{"formula": "pristine RuAl (110) facet", "case": "surface Al atom (bonded to 6 Ru and Al, and to N and Si of the adsorbate; 0.2 Å above the adsorbate-free surface's top heavy atom) beside reacted SiH3(NEt2) (split into C4H11NSi (on Al and Ru) and 2 × H (on Ru)), coverage 1.00 per nm²", "xc": "r²SCAN+rVV10", "remark": "other products may be lower", "min. Al-Ru bond distance [Å]": 2.57, "max. Al-Ru bond distance [Å]": 2.69, "bond length d(Al-Al) [Å]": 2.97, "d(Al–N_ads) [Å]": 2.15, "d(Al–Si_ads) [Å]": 2.60}